DFT results

- SiO2(101) surface (α-cristobalite) bearing 4.9 OH/nm² as single silanols, reaction O-Ni(dmap)* + H2O → O-Ni(OH)* + Hdmap (co-reactant's ligand exchange; following O-H* + Ni(dmap)2 → O-Ni(dmap)* + Hdmap; the grafted Ni is bonded to one O of the surface; dmap = 1-dimethylamino-2-propoxo), cell cross-section 1.63 nm² parallel to the surface: transition-state theory on rev-vdW-DF2//r²SCAN+rVV10 (remark: r2SCAN+rVV10 missed its lab check on barriers; a higher saddle may lie on the way; its electronic state is in doubt; the products lie above the transition state; the reference surface isn't in its lowest form; the reference surface relaxed to a lower form) log10 of the rate in s⁻¹ per unoccupied site for gas-phase reactant at 1 Torr crossing the barrier at 100 °C 2.5, log10 of the rate in s⁻¹ per unoccupied site for gas-phase reactant at 1 Torr crossing the barrier at 200 °C 2.3, log10 of the rate in s⁻¹ per unoccupied site for gas-phase reactant at 1 Torr crossing the barrier at 300 °C 2.2, log10 of the rate in s⁻¹ per unoccupied site for gas-phase reactant at 1 Torr crossing the barrier at 400 °C 2.2